Formula & Symmetry & Case & expt. & Method & Remark & Result \\
\hline
RuAuZn$_2$ & Fm-3m & - & - & r2SCAN meta-GGA & - & D$_{calc}$ 12.57 g/cm3; nearest-neighbor distance averaged over all atoms 2.640 Å; unit-cell edge length a 6.096 Å; Au-site bond length averaged over the 8 nearest neighbours 2.640 Å \\
RuPd$_3$ & Pm-3m & - & - & r2SCAN meta-GGA & - & D$_{calc}$ 12.02 g/cm3; nearest-neighbor distance averaged over all atoms 2.738 Å; unit-cell edge length a 3.872 Å; Pd-site bond length averaged over the 12 nearest neighbours 2.738 Å \\
In$_2$Ga$_2$PSbN$_2$ & Pm & - & - & r2SCAN meta-GGA & - & D$_{calc}$ 5.926 g/cm3; nearest-neighbor distance averaged over all atoms 2.188 Å; unit-cell edge length a 5.296 Å; lattice constant b 3.763 Å; c-axis lattice parameter 7.731 Å; interaxial angle β in the conventional cell 90.53 deg \\
ordered GaTe$_{0.5}$Se$_{0.5}$ & P4mm & - & - & DFT (PBEsol) & - & D$_{calc}$ 6.291 g/cm3; nearest-neighbor distance averaged over all atoms 2.655 Å; unit-cell edge length a 3.932 Å; c-axis lattice parameter 5.908 Å; Ga-site bond length averaged over the 6 nearest neighbours 2.852 Å \\
ordered ZnGePSb$_{0.5}$As$_{0.5}$ & P1 & - & - & HSE06 hybrid DFT & - & D$_{calc}$ 4.891 g/cm3; nearest-neighbor distance averaged over all atoms 2.399 Å; unit-cell edge length a 5.690 Å; lattice constant b 5.713 Å; c-axis lattice parameter 6.844 Å; As–neighbour distance averaged over the 4 closest atoms 2.478 Å \\
Ti$_8$FeRuPd$_2$ & I4/mmm & - & - & r2SCAN meta-GGA & - & D$_{calc}$ 6.833 g/cm3; nearest-neighbor distance averaged over all atoms 2.671 Å; unit-cell edge length a 4.306 Å; c-axis lattice parameter 19.73 Å; Ru–neighbour distance averaged over the 8 closest atoms 2.617 Å; Fe–neighbour distance averaged over the 8 closest atoms 2.617 Å \\
IrPt5Ni3 & P31m & - & - & r2SCAN meta-GGA & - & D$_{calc}$ 17.71 g/cm3; nearest-neighbor distance averaged over all atoms 2.581 Å; unit-cell edge length a 4.716 Å; c-axis lattice parameter 6.544 Å; Pt-site bond length averaged over the 12 nearest neighbours 2.732 Å \\
TiAlC$_2$ & P4/mmm & - & - & r2SCAN meta-GGA & - & D$_{calc}$ 4.117 g/cm3; nearest-neighbor distance averaged over all atoms 2.147 Å; unit-cell edge length a 3.037 Å; c-axis lattice parameter 4.323 Å; Ti-site bond length averaged over the 6 nearest neighbours 2.152 Å \\
Na$_2$TlInBr$_4$ & P2/m & - & - & r2SCAN meta-GGA & - & D$_{calc}$ 4.534 g/cm3; nearest-neighbor distance averaged over all atoms 3.083 Å; unit-cell edge length a 7.567 Å; lattice constant b 4.370 Å; c-axis lattice parameter 7.995 Å; interaxial angle β in the conventional cell 108.4 deg \\
Ba$_4$Co$_2$Ag$_2$CN & I4/mmm & - & - & r2SCAN meta-GGA & - & D$_{calc}$ 6.218 g/cm3; nearest-neighbor distance averaged over all atoms 2.555 Å; unit-cell edge length a 8.233 Å; c-axis lattice parameter 7.164 Å; N–neighbour distance averaged over the 2 closest atoms 1.800 Å; C–neighbour distance averaged over the 2 closest atoms 1.782 Å \\
chalcopyrite silver gallium telluride & - & - & density = 6.05 g/cm³ (chalcopyrite, X-ray), a = 6.29, c = 11.95 Å (chalcopyrite, 298 K) & r2SCAN meta-GGA & - & D$_{calc}$ 5.852 g/cm3; nearest-neighbor distance averaged over all atoms 2.679 Å; unit-cell edge length a 6.364 Å; c-axis lattice parameter 12.13 Å; Te-site bond length averaged over the 4 nearest neighbours 2.715 Å \\
NbPd$_6$Zn & P4/mmm & - & - & r2SCAN meta-GGA & - & D$_{calc}$ 11.10 g/cm3; nearest-neighbor distance averaged over all atoms 2.750 Å; unit-cell edge length a 3.927 Å; c-axis lattice parameter 7.733 Å; Nb-site bond length averaged over the 12 nearest neighbours 2.756 Å \\
HfTaNi$_4$Si$_4$ & Cmmm & - & - & r2SCAN meta-GGA & - & D$_{calc}$ 9.043 g/cm3; nearest-neighbor distance averaged over all atoms 2.352 Å; unit-cell edge length a 5.148 Å; lattice constant b 9.794 Å; c-axis lattice parameter 5.146 Å; Hf–neighbour distance averaged over the 16 closest atoms 2.936 Å \\
Pd$_2$In$_3$ & P-3m1 & +1% uniaxial strain parallel to [11-20] & - & r2SCAN meta-GGA & - & D$_{calc}$ 9.236 g/cm3; nearest-neighbor distance averaged over all atoms 2.750 Å; shortest In nearest-neighbour distance 2.750 Å; largest In–ligand distance in the first coordination shell 3.304 Å; mean strain normal to the load axis -0.327 % \\
Pb$_3$Si$_2$C$_3$ & Fmm2 & - & - & r2SCAN meta-GGA & - & D$_{calc}$ 7.518 g/cm3; nearest-neighbor distance averaged over all atoms 2.088 Å; unit-cell edge length a 6.236 Å; lattice constant b 7.589 Å; c-axis lattice parameter 13.33 Å; Pb-site bond length averaged over the 4 nearest neighbours 2.820 Å \\
GaPS2TeSe & #1 & - & - & r2SCAN meta-GGA & - & D$_{calc}$ 3.810 g/cm3; nearest-neighbor distance averaged over all atoms 2.196 Å; unit-cell edge length a 5.809 Å; lattice constant b 6.010 Å; c-axis lattice parameter 6.012 Å; Ga-site bond length averaged over the 4 nearest neighbours 2.420 Å \\
NbTi$_2$SiC$_4$ & P3m1 & - & - & r2SCAN meta-GGA & - & D$_{calc}$ 4.322 g/cm3; nearest-neighbor distance averaged over all atoms 1.983 Å; unit-cell edge length a 3.284 Å; c-axis lattice parameter 10.89 Å; Nb-site bond length averaged over the 4 nearest neighbours 2.063 Å \\
zinc-blende ZnO & - & +1.2% uniaxial strain parallel to [001] & unstrained ZnO (zincite, P63mc): density = 5.68 g/cm³ (specific gravity) & HSE06 hybrid DFT & - & D$_{calc}$ 5.653 g/cm3; nearest-neighbor distance averaged over all atoms 1.980 Å; shortest O nearest-neighbour distance 1.980 Å; largest O–ligand distance in the first coordination shell 1.980 Å; mean strain normal to the load axis -0.509 % \\
ordered In$_{0.5}$Ga$_{0.25}$Al$_{0.25}$Se & C2 & - & - & HSE06 hybrid DFT & - & D$_{calc}$ 4.659 g/cm3; nearest-neighbor distance averaged over all atoms 2.603 Å; unit-cell edge length a 9.744 Å; lattice constant b 8.929 Å; c-axis lattice parameter 7.167 Å; interaxial angle β in the conventional cell 132.8 deg \\
La$_2$TlTe & Cmcm & - & - & r2SCAN meta-GGA & - & D$_{calc}$ 7.480 g/cm3; nearest-neighbor distance averaged over all atoms 3.208 Å; unit-cell edge length a 4.715 Å; lattice constant b 25.13 Å; c-axis lattice parameter 4.571 Å; Tl-site bond length averaged over the 9 nearest neighbours 3.357 Å \\
Ca$_3$SeO$_6$ & R-3 & - & - & DFT (PBEsol) & - & D$_{calc}$ 4.054 g/cm3; nearest-neighbor distance averaged over all atoms 1.959 Å; unit-cell edge length a 5.632 Å; c-axis lattice parameter 13.20 Å; mean first-shell distance at the Ca site 2.539 Å \\
LuO$_2$ & P-1 & - & - & r2SCAN meta-GGA & - & D$_{calc}$ 9.163 g/cm3; nearest-neighbor distance averaged over all atoms 1.995 Å; unit-cell edge length a 3.643 Å; lattice constant b 5.486 Å; c-axis lattice parameter 6.348 Å; mean first-shell distance at the Lu site 2.264 Å \\
Zr$_2$CN & P6$_3$/mmc & - & - & r2SCAN meta-GGA & - & D$_{calc}$ 6.700 g/cm3; nearest-neighbor distance averaged over all atoms 2.331 Å; unit-cell edge length a 3.280 Å; c-axis lattice parameter 11.09 Å; Zr-site bond length averaged over the 6 nearest neighbours 2.347 Å \\
ordered CoAlSi$_{0.75}$Ge$_{0.25}$ & I4mm & - & - & r2SCAN meta-GGA & - & D$_{calc}$ 5.225 g/cm3; nearest-neighbor distance averaged over all atoms 2.393 Å; unit-cell edge length a 5.394 Å; c-axis lattice parameter 10.93 Å; Ge–neighbour distance averaged over the 10 closest atoms 2.605 Å; Si–neighbour distance averaged over the 10 closest atoms 2.563 Å \\
ordered Cd$_{0.4}$Hg$_{0.4}$Zn$_{0.2}$S$_{0.2}$Te$_{0.8}$ & Cm & - & - & r2SCAN meta-GGA & - & D$_{calc}$ 6.454 g/cm3; nearest-neighbor distance averaged over all atoms 2.651 Å; unit-cell edge length a 14.82 Å; lattice constant b 4.491 Å; c-axis lattice parameter 10.95 Å; interaxial angle β in the conventional cell 119.4 deg \\
Zr$_2$AlN$_3$ & Immm & - & - & r2SCAN meta-GGA & - & D$_{calc}$ 6.333 g/cm3; nearest-neighbor distance averaged over all atoms 2.135 Å; unit-cell edge length a 3.074 Å; lattice constant b 4.505 Å; c-axis lattice parameter 9.520 Å; Al-site bond length averaged over the 6 nearest neighbours 2.129 Å \\
La1 Ni4 Sr1 & F-43m & - & - & r2SCAN meta-GGA & - & D$_{calc}$ 7.815 g/cm3; nearest-neighbor distance averaged over all atoms 2.733 Å; unit-cell edge length a 7.319 Å; Sr-site bond length averaged over the 16 nearest neighbours 3.068 Å \\
AlIn3NPAs2 & Amm2 & - & - & r2SCAN meta-GGA & - & D$_{calc}$ 5.222 g/cm3; nearest-neighbor distance averaged over all atoms 2.360 Å; unit-cell edge length a 3.898 Å; lattice constant b 8.119 Å; c-axis lattice parameter 11.38 Å; average distance from Al to the nearest atom 2.169 Å \\
A15 vanadium-gallium & - & - & density = 6.64 g/cm³ (x-ray lattice parameters), a = 4.816 Å (A15) & DFT (PBEsol) & - & D$_{calc}$ 7.019 g/cm3; nearest-neighbor distance averaged over all atoms 2.431 Å; unit-cell edge length a 4.722 Å; Ga-site bond length averaged over the 12 nearest neighbours 2.640 Å \\
ordered In$_{0.75}$Al$_{0.25}$P & Pmm2 & - & - & r2SCAN meta-GGA & - & D$_{calc}$ 4.230 g/cm3; nearest-neighbor distance averaged over all atoms 2.462 Å; unit-cell edge length a 4.095 Å; lattice constant b 8.201 Å; c-axis lattice parameter 5.790 Å; P-site bond length averaged over the 4 nearest neighbours 2.511 Å \\
CuB2O4 & No. 15 & - & CuB2O4 (tetragonal, I-42d): density = 3.859 g/cm³ & HSE06 hybrid DFT & not the ground state & D$_{calc}$ 4.392 g/cm3; nearest-neighbor distance averaged over all atoms 1.520 Å; unit-cell edge length a 9.100 Å; lattice constant b 5.851 Å; c-axis lattice parameter 4.355 Å; interaxial angle β in the conventional cell 103.4 deg \\
ordered AgBr$_{0.75}$I$_{0.25}$ & Pm-3m & - & - & HSE06 hybrid DFT & - & D$_{calc}$ 6.392 g/cm3; nearest-neighbor distance averaged over all atoms 2.959 Å; unit-cell edge length a 5.919 Å; Ag–neighbour distance averaged over the 6 closest atoms 2.959 Å \\